First-principles data

copper indium diselenide (CuInSe2) in P-4m2, no. 115 ((001)-plane biaxial strain: +1.5%) was studied in r²SCAN, where its elastic strain energy equals 1.976 meV per atom and its average in-plane normal stress (+ tensile, − compressive) equals 0.926 GPa. Within EAM (force field), Cu3Ag5 in P4/mmm, no. 123 is found to have a cell volume per atom of 15.1 Å^3/atom. Within PBEsol, C15 Cr2Nb (uniaxial strain ε = -1.2% along [110]) is found to have a N(E) within ~0.2 eV of EF of 1.155 states/eV per atom, an elastic strain energy of 1.151 meV per atom and a stress along the uniaxial loading direction (positive for tension) of -2.313 GPa. Within WC, Al5N2SbP2 in Cm, no. 8 is found to have a cell volume per atom of 17.0 Å^3/atom.